At the PET-OMAD-S (machine-learned potential) level, PtBaSi3 (I4mm, tetragonal) (-3% (001) biaxial strain) shows a total energy per atom referenced to zero strain of 18.85 meV atom⁻¹ and an avg. in-plane stress (+ = tension) of -5.461 GPa. According to rev-vdW-DF2, SnGeSSe (P21/m, monoclinic) (+2% biaxial strain parallel to (001), zero out-of-plane strain) has a total energy per atom referenced to zero strain of 4.969 meV atom⁻¹ and an avg. in-plane stress (+ = tension) of 1.694 GPa. At the DFT-r2SCAN level, WAg4O5 (I4/m, tetragonal) (+2% biaxial strain parallel to (001), zero out-of-plane strain) shows a total energy per atom referenced to zero strain of 3.948 meV atom⁻¹ and an avg. in-plane stress (+ = tension) of 2.377 GPa. At the DFT-r2SCAN level, ZnCu3Ni4 (I4/mmm, tetragonal) (-0.8% (100) biaxial strain) shows a total energy per atom referenced to zero strain of 1.722 meV atom⁻¹ and an avg. in-plane stress (+ = tension) of -3.093 GPa.